DFT results

Task: estimate the a collision-limit estimate on ωB97M-V//PBE0-D3(BJ) result for the gas-phase reaction CHCl3 → CHCl2 + Cl (remark: not checked against measurements).
Answer: log10(k∞,max/s⁻¹) at 200 °C -16.8, log10(k∞,max/s⁻¹) at 300 °C -10.8 and log10(k∞,max/s⁻¹) at 400 °C -6.6

Task: estimate the a collision-limit estimate on ωB97M-V//PBE0-D3(BJ) result for the gas-phase reaction GeMe3(NEt2) → GeMe2(NEt2) + Me (remark: not checked against measurements).
Answer: log10(k∞,max/s⁻¹) at 200 °C -17.0, log10(k∞,max/s⁻¹) at 300 °C -10.8 and log10(k∞,max/s⁻¹) at 400 °C -6.5

Q: What does a collision-limit estimate on ωB97M-V//PBE0-D3(BJ) give for the gas-phase reaction Rh(iPr-amd)3 → Rh(iPr-amd)2 + iPr-amd (iPr-amd: N,N'-diisopropylacetamidinato) (remark: not checked against measurements)?
A: The log10(k∞,max/s⁻¹) at 200 °C is -7.1, the log10(k∞,max/s⁻¹) at 300 °C is -1.7 and the log10(k∞,max/s⁻¹) at 400 °C is 2.0.

Q: What does a collision-limit estimate on PBE0-D3(BJ) give for the gas-phase reaction ZnCl(NH2) → Zn(NH2) + Cl (remark: not checked against measurements)?
A: The log10(k∞,max/s⁻¹) at 200 °C is -32.1, the log10(k∞,max/s⁻¹) at 300 °C is -23.6 and the log10(k∞,max/s⁻¹) at 400 °C is -17.7.